First-principles data

AlFe3Mn4 [Immm] by r²SCAN => elastic constant C44 73.0 GPa, elastic constant C55 134 GPa, elastic constant C66 119 GPa
PtMg2Ge2 [C2/m] by r²SCAN => elastic constant C46 7.5 GPa